Calculated properties

r²SCAN run on monoclinic GeO4Si [P21, monoclinic] finished: lattice constant a = 4.951 Å, lattice constant b = 8.375 Å, lattice constant c = 5.083 Å, density = 2.967 g/cm³, mean distance to the nearest neighbour = 1.631 Å, β of the conventional cell = 119.0 °
PBEsol run on rhombohedral Ge2PbSi [R3m, rhombohedral], Bi-on-Pb substitution, 1 out of 7 finished: lattice constant a = 4.171 Å, mean distance from the doped site to its 4 nearest neighbours = 2.725 Å, change in volume per atom = 0.776 %
r²SCAN run on RuIrO4 [Cmmm], Nb substituting for Ir, 1 in 4 finished: lattice constant a = 6.440 Å, lattice constant b = 6.402 Å, lattice constant c = 3.132 Å, mean distance from the doped site to its 6 nearest neighbours = 1.982 Å, change in volume per atom = 1.577 %
HSE06 run on B2NP [P3m1] finished: calculated band gap = 1.21 eV
PBE run on monoclinic Ge2NbSi2Ti [C2, monoclinic], (100) face, t_film = 6.4 Å finished: work function = 4.21 eV
PET-OMat-S (machine-learned potential) run on TaAl [R-3m], (10-10) surface, 5.9 Å film finished: surface energy = 1.76 J/m²
PBEsol run on tetragonal MoO6W [P4/n, tetragonal], vanadium-on-Mo substitution, 1 out of 4 (remark: doubtful: the moment doesn't fit the electron count, so bands are partly filled on this k-mesh) finished: net spin moment of the cell = 0.772 μB, largest spin moment on one atom = 0.080 μB
PBEsol run on tetragonal GePt2Si [P4mm, tetragonal], (110) face, t_film = 9.8 Å finished: work function = 4.90 eV
PBE run on hexagonal C2SiW [P63mc, hexagonal], neutral missing C atom (next to 3 Si and 1 W), 32-atom supercell, referenced to the pure elements finished: formation energy = 1.35 eV
PBE run on rhombohedral O3Y2 [R-3c, rhombohedral], (0001) face, t_film = 7.6 Å finished: ionization potential = 3.95 eV
PBEsol run on YLuO3 [R3c] finished: transverse speed of sound in a polycrystal = 3.029 km/s, elastic Debye temperature = 420.1 K
LDA run on ScAlO3 [R-3] finished: calculated band gap = 4.45 eV